Calculated properties

[r2SCAN] Y2ZnAl (space group No. 225) (remark: doubtful: two programs disagree under PBEsol): e-ph coupling constant = 0.274
[r2SCAN] Ti3HfC3N (space group No. 38), with the lattice vectors of Ti3NbC3N: e-ph coupling constant = 0.360, electronic mean free path ℓ at room temperature = 10.61 nm
[PBEsol] LiAu2Si (space group No. 225) (remark: doubtful: two programs disagree under PBEsol): e-ph coupling constant = 0.685
[PBEsol] TaNb3 (space group No. 10), with the lattice vectors of TaMo3: e-ph coupling constant = 1.062, electronic mean free path ℓ at room temperature = 3.447 nm
[PBEsol] HfRhPt (space group No. 44), with the lattice vectors of TaRhPt: e-ph coupling constant = 0.420, electronic mean free path ℓ at room temperature = 5.735 nm
[r2SCAN] Ru2CuAl3 (space group P4/mmm) (remark: doubtful): e-ph coupling constant = 0.199
[PBEsol] HfNbMo2N4 (space group No. 10), with the lattice vectors of HfZrMo2N4: e-ph coupling constant = 0.803, electronic mean free path ℓ at room temperature = 3.055 nm
[r2SCAN] W2Ru5Ag (space group No. 38): e-ph coupling constant = 0.386, electronic mean free path ℓ at room temperature = 5.283 nm
[r2SCAN] RuPtCuAl3 (space group No. 38): e-ph coupling constant = 0.575, electronic mean free path ℓ at room temperature = 4.035 nm
[r2SCAN] NbTa2W3 (space group Cmm2): e-ph coupling constant = 0.528, electronic mean free path ℓ at room temperature = 7.767 nm
[PBEsol] HfV2WN4 (space group No. 25) (remark: doubtful): e-ph coupling constant = 0.229, electronic mean free path ℓ at room temperature = 5.673 nm
[r2SCAN] LaZn2AlGe (space group No. 44): e-ph coupling constant = 0.331, electronic mean free path ℓ at room temperature = 7.952 nm